r2SCAN predicts that MgCu5S5Se in P3m1 has a cell volume per atom of 18.5 A^3/atom.
r2SCAN gives CaHfNb2O8 (calcium hafnium niobium oxide) in I-4m2 an average electron effective mass of 0.84 m_0.
SevenNet-l3i5 (machine-learned potential) predicts that SrCuO2 (strontium copper oxide) in P4/mmm (cell parameters taken from SrAgO2) has a single-crystal elastic constant C44 of 27.13 GPa, a ν (Hill average) of 0.208, a v_L (polycrystal) of 4.511 km/s, a polycrystalline transverse sound velocity of 2.739 km/s and a Debye temperature Θ_D from the average sound velocity of 361.3 K.
optB88-vdW predicts that TaTi2Se6 (tantalum titanium selenide) in C2/m (biaxially strained by -3.6% in the (001) plane, cell otherwise fixed) has a computed band gap E_g of 0.00 eV.
HSE06 predicts that InGaWO6 (indium gallium tungsten oxide) in P-31c (ε_[0001] = -1.5%, uniaxial) has a mean ε_trans of 0.365 %.
rVV10 gives ordered Mg1.5Cd0.5Hf2Pd3 in Pm an E_f of -0.46 eV atom⁻¹.
r2SCAN predicts that YSn2 in Cmcm (+1.2% biaxial strain in the (001) plane) has a longest Y bond length in the first coordination shell of 3.509 Å and a perpendicular strain ε_⊥ along the (001) normal of -0.839 %.
LDA gives WSn2S6 (tungsten tin sulfide) in C2/m (ε_[010] = +2%, uniaxial) an electronic density of states near the Fermi level (within about 0.2 eV) of 0.478 states/eV per atom.
PBEsol gives Lu4CO3 in Cmmm ((001)-plane biaxial strain: -3%) a cell volume per atom of 12.5 A^3/atom.
AM05 gives SrHSeBr in P63mc an average electron effective mass of 0.41 m_0.
HSE06 predicts that H8As2ClF in F-43m has an E_f of -0.18 eV atom⁻¹.
r2SCAN gives SrCuInS3 in Cmcm (-0.5% uniaxial strain along [001]) a cell volume per atom of 20.8 A^3/atom.
rev-vdW-DF2 predicts that ScSiSe3 in Cmc2_1 has an E_f of -0.91 eV atom⁻¹.
SevenNet-0 (machine-learned potential) gives BaLaFeTaO6 in Cm a cell volume per atom of 13.8 A^3/atom.
rev-vdW-DF2 predicts that TeAsCl in P3m1 has a single-crystal elastic constant C13 of 17.84 GPa, a single-crystal elastic constant C33 of 36.93 GPa, a single-crystal elastic constant C44 of 16.05 GPa and a ν (Hill average) of 0.248.
PBEsol predicts that ordered CdGeSb1.5P0.5 in C2 (cell parameters taken from Zn2Ge2Sb3P) (remark: doubtful: the gap is so narrow that the bands may be inverted) has a hole effective mass (harmonic mean over directions) of 0.067 m_0.